DFT results

Within r2SCAN, hexagonal CaCuSi (space group #187) is found to have an electric field gradient (EFG) V_zz at calcium nuclei of -1.43 ×10²¹ V/m², a η_Q(Ca) of 0.00, a magnitude of e²qQ/h at the Ca site of 1.41 MHz, a maximum calcium nuclear quadrupole resonance (NQR) frequency of 0.303 MHz, an electric field gradient (EFG) V_zz at copper nuclei of 5.76 ×10²¹ V/m² and a η_Q(Cu) of 0.00.

tetragonal BaLa2CdO5 (space group #140) was studied in r2SCAN, where its mean Ba Bader volume equals 24.2 Å³, its mean La Bader volume equals 17.8 Å³, its mean Cd Bader volume equals 16.0 Å³ and its mean O Bader volume equals 14.4 Å³.